Computed values

When the C–Ca complex (C_O–Ca_Al) in sapphire (alumina) (charge 0, spin 1/2, about C1 symmetry, nucleus: C with 1 O at 1.51 Å, 3 Al at 1.91 to 2.14 Å and 1 Ca at 2.31 Å, part of the defect and with the most spin) is calculated with PBEsol on HSE06 geometries (remark: this charge is never the stable one), the ¹³C Fermi contact term a is 42.2 MHz, the b(¹³C) (where A∥ = a + 2b) is 61.5 MHz and the integrated spin magnetization in the atom's Voronoi volume is 0.584 electrons.
When TaF₅ on the Al-terminated (110) surface of Al₃Ta precovered with 17.2 H/nm² (1.4 nm² cell) is calculated with r²SCAN+rVV10//rev-vdW-DF2 (remark: the same calculation in rev-vdW-DF2 missed its lab check on clean surfaces; the surface itself rearranges; the search may have missed a lower arrangement of the layer; may include a further rebuilding of the surface), the adsorption energy, with more negative values meaning stronger binding is -1.70 eV.
We ran RPBE on an ordered alloy formed by replacing 1 out of every 8 Ga atoms with Mn in gallium arsenide (space group F4̄3m) (neutral Ga7MnAs8 cell of symmetry F-43m) and found that its average lattice parameter a referred to the host unit cell is 5.803 Å.
When the gas-phase dissociation CoF(iPr-amd)⁺ → CoF⁺ + iPr-amd (iPr-amd: N,N'-diisopropylacetamidinato) is calculated with ωB97M-V//ωB97X-D3(BJ) (remark: not checked against measurements; a ground state's spin is unsure), the dissociation energy at 0 K is 5.12 eV.
We ran ωB97M-V//r²SCAN+rVV10 on the reaction Sc* + 3 F* + Htfac(g) → Sc vacancy + ScF2(tfac)(g) + HF(g) (tfac = trifluoroacetylacetonate) at a top Sc atom (originally bonded to 5 F) on ScF₃(100), fivefold site (1.62 nm² cell) (remark: r2SCAN+rVV10 missed its lab check on which materials etch; includes a rearrangement of the surface; the vacancy's form may be peculiar to r2SCAN+rVV10) and found that its overall reaction energy, normalized per atom removed is 4.57 eV.
When As on Si's site near the interface of SiO2 on Si(001) (model 3) (1.6 Å into the amorphous SiO2 from interface 2, at a site bonded to 4 O) is calculated with hybrid DFT (HSE06) (remark: one site in one model), the net spin moment, q = -1 is 0.00 μB, the shortest bond length of the As atom, to O, charge state -1 is 1.794 Å and the Q(As) from IAO analysis, charge state -1 is 1.31 e.
We ran PBEsol on r²SCAN+rVV10 geometries on an MFM capacitor at V = 0 (film: Pca21 Hf₀.₅Zr₀.₅O₂ (001), both electrodes: IrO₂ (100) with O termination) (8 cation planes thick, ordered alloy, rutile IrO2 strained to fit the film, abrupt single-domain model, polarization counted from cubic fluorite, with 1 O removed for each outermost cation at its top interface, polarized away from the top interface) (remark: the same calculation in HSE06 missed its lab check; an electrode reconstructed) and found that its electron barrier height for polarization directed away from the interface is 2.03 eV, its electron injection barrier at the electrode to which the polarization points is 1.16 eV, its φBp at the interface where P points from the electrode into the film is 1.98 eV and its p-type SBH (polarization into the interface) is 2.85 eV.
When a Zn atom (neighbours O at 1.98, 2.02 and 2.05 Å; H at 1.63 Å; nearest metal Ga at 2.90 Å; 1.63 Å from the defect) at interstitial H (charge -1; as H on metal; nearest metals Zn at 1.6 Å, Ga at 1.8 Å, In at 3.1 Å, In at 3.3 Å and In at 3.3 Å) in In-Ga-Zn oxide (amorphous, 3:1:1 metal atomic ratio) is calculated with HSE06 on r²SCAN geometries (remark: such values missed their lab check; a learned potential made the glass; usually not the lowest form at this charge), the ⁶⁷Zn quadrupolar coupling constant C_Q is -11.5 MHz and the electric field gradient asymmetry parameter is 0.22.
When an N atom (bonded to 2 C and Ta; N-C 1.45 Å, N-Ta 1.98 Å) of intact adsorbed Ta(NMe2)5 on clean C54-TiSi₂(001) (coverage 0.64 per nm²) is calculated with r²SCAN+rVV10 (remark: the thin slab distorts; the surface is metastable, as it has a lower form; at best metastable, as a reacted form is lower), the height above the topmost non-hydrogen atom of the adsorbate-free surface is 6.2 Å.
We ran RPBE//rev-vdW-DF2 on the reaction N2O* → NO* + N* on Ir(111) precovered with 7.8 CO per nm² (1.03 nm² cell) (remark: the layer rearranges into a higher form than its reference, and a lower one may exist; the barrier may be too high, as the path starts above the reactants' lowest state; the reactant is unbound in this method, so this means little) and found that its ETS − EIS, with the adsorbed reactant as initial state is 0.54 eV.
When the gas-phase oxidative addition Rh(Me-amd)(CO) + CH4 → RhH(Me-amd)(CH3)(CO) (Me-amd: N,N'-dimethylacetamidinate) is calculated with transition-state theory with Eckart tunneling on PBE0-D3(BJ)//ωB97X-D3(BJ) (remark: the same calculation in ωB97M-V missed its lab check on rates; overstated, as the saddle lies below the reactants; may be far slower at low pressure), the common logarithm of the high-pressure limiting rate coefficient in cm³ molecule⁻¹ s⁻¹ at 100 °C is -11.2, the common logarithm of the high-pressure limiting rate coefficient in cm³ molecule⁻¹ s⁻¹ at 200 °C is -11.6, the common logarithm of the high-pressure limiting rate coefficient in cm³ molecule⁻¹ s⁻¹ at 300 °C is -11.8 and the common logarithm of the high-pressure limiting rate coefficient in cm³ molecule⁻¹ s⁻¹ at 400 °C is -11.9.
When Si nitride Si-N scission by H₃PO₄ (SiF₃-N(SiH₃)₂ cluster, aqueous phase) (4 further explicit waters, etchant at 1 mol/L, associative path) is calculated with r²SCAN-D4/SMD//B3LYP-D4 (remark: this method missed its lab check), the ΔGRC relative to isolated reactants (T = 25 °C) is 22.5 kJ/mol, the free energy of the Si–O bond-forming transition state TS1 relative to the isolated reactants at 25 °C is 24.8 kJ/mol, the ΔG of the first intermediate (adduct) vs. separated reactants at 25 °C is -5.5 kJ/mol, the Gibbs free energy of the second transition state (H transfer) relative to the separated reactants at 25 °C is 24.7 kJ/mol, the ΔG of the second intermediate vs. separated reactants (adduct, 25 °C) is 16.3 kJ/mol and the ΔG(TS3, Si–N cleavage) vs. separated reactants at 25 °C is 15.3 kJ/mol.
When antipolar orthorhombic (Pbca) HfO₂ doped with 6.25 cat.% Y, charge-compensated by oxygen vacancies on 1.56% of the O sites (clamped to the polar phase's (111) plane at +2% biaxial strain, in its own lowest orientation, one quasi-random Hf30Y2O63 cell) is calculated with DFT (r2SCAN) (remark: not checked against measurements), the relative energy with respect to the ferroelectric Pca2_1 film is -7.2 meV per formula unit.
When Er on the Zn site (Er_Zn) in Mg1 Se4 Zn3 (space group P4̄3m) (an ordered alloy) is calculated with hybrid DFT (HSE06), the nearest-neighbour distance dNN of Er (neighbour: Se), charge +1 is 2.68 Å and the distance of the Er atom from the lattice site, charge +1 is 0.02 Å.
We ran ωB97M-V//ωB97X-D3(BJ) on the reactant-side complex in the gas-phase protolytic ligand exchange In(CH₃)₃ + (CH₃)₂NNH₂ → In(CH₃N(CH₃)NH)(CH₃)₂ + CH₄ (singlet) (remark: not checked against measurements) and found that its enthalpy at 298 K with respect to the infinitely separated reactants is -77.8 kJ/mol.
We ran rev-vdW-DF2 on N2H4 adsorbed on Ru(10-15) precovered with 1.8 (Cp) per nm² (1.69 nm² cell) and found that its minimum adsorbate–surface N–Ru distance is 2.20 Å, its r_max(N–H), adsorbate-internal bonds is 1.04 Å and its N-N bond length of the adsorbed species is 1.46 Å.